DFT results

formula	symmetry	case	functional	remark	surface energy σ [J m⁻²]	experimental value
Sc5Si3(101) slab	I4/mcm, no. 140	4.8-Å-thick slab	HSE06 hybrid DFT	doubtful: it includes the strain energy of another functional's geometry	1.4	-
molybdenum(001) slab	Pm-3n, no. 223	8.1-Å-thick slab	HSE06 hybrid DFT	doubtful: it includes the strain energy of another functional's geometry	3.1	Mo (phase not stated): mean surface energy = 2.63 J/m² (at melting point, in vacuum, zero creep)
NbPd(100) slab	C2/m, no. 12	4.5-Å-thick slab	HSE06 hybrid DFT	doubtful: it includes the strain energy of another functional's geometry	1.8	-
Au3Pd(10-10) slab	P63/mmc, no. 194	9.8-Å-thick slab	HSE06 hybrid DFT	doubtful: it includes the strain energy of another functional's geometry	1.0	-
BiSc6Se3(010) slab	P21/m, no. 11	3.8-Å-thick slab	r2SCAN meta-GGA	-	0.9	-
MgVCo2	P4/mmm	(110) surface, 6.1 Å film	r2SCAN meta-GGA	doubtful	2.1	-
BiSb3Te6	P21/m	(010) surface, 4.3 Å film	PET-MAD-S 1.6 (machine-learned potential)	-	0.2	-
GeYZr(100) slab	P4/nmm, no. 129	8.3-Å-thick slab	vdW-DF-cx	doubtful: it includes the strain energy of another functional's geometry	1.8	-
Ca2InPd4Sn(10-10) slab	P-3m1, no. 164	11.8-Å-thick slab	rMS-RPBEl	doubtful: it includes the strain energy of another functional's geometry	1.1	-
AgBiF2S(100) slab	Cmcm, no. 63	3.8-Å-thick slab	r²SCAN+SOC	doubtful: it includes the strain energy of another functional's geometry	0.2	-
SrCo2N2	I4/mcm	(100) surface, 6.0 Å film	HSE06 hybrid DFT	doubtful: it includes the strain energy of another functional's geometry	1.5	-
ClKMoO5P(100) slab	P4/nmm, no. 129	9.7-Å-thick slab	r²SCAN+rVV10	-	0.6	-
CuNb2(101) slab	I4/mcm, no. 140	3.8-Å-thick slab	r2SCAN meta-GGA	-	2.2	-
Br6CrMgRb(11-20) slab	P312, no. 149	10.0-Å-thick slab	r²SCAN+rVV10	doubtful: it includes the strain energy of another functional's geometry	0.3	-
AgSbSe(010) slab	Pnma, no. 62	10.7-Å-thick slab	HISS+SOC	doubtful: it includes the strain energy of another functional's geometry	0.5	-
CCrNNb(11-20) slab	R3m, no. 160	6.1-Å-thick slab	DFT (PBEsol)	-	2.6	-
AlAs5In4(100) slab	I-4, no. 82	14.2-Å-thick slab	r²SCAN+rVV10	-	1.0	-
Ni3Rh(001) slab	Pmmn, no. 59	8.8-Å-thick slab	DFT (PBEsol)	-	2.5	-
CaCuO2	Cmmm	(110) surface, 18.9 Å film	r2SCAN meta-GGA	-	1.3	-
AuInBi	P63mc	(10-10) surface, 7.8 Å film	r2SCAN meta-GGA	-	0.4	-
AgAuMg2(110) slab	Fm-3m, no. 225	11.5-Å-thick slab	SevenNet-l3i5 (machine-learned potential)	-	0.7	-
Ba2LaRh(101) slab	P4/nmm, no. 129	12.0-Å-thick slab	DFT (PBEsol)	-	0.6	-
Sr3SSe2	Immm	(010) surface, 6.1 Å film	DFT (PBEsol)	-	0.4	-
B2CoFe2(101) slab	P4/mbm, no. 127	5.0-Å-thick slab	PET-OMat-S (machine-learned potential)	-	2.8	-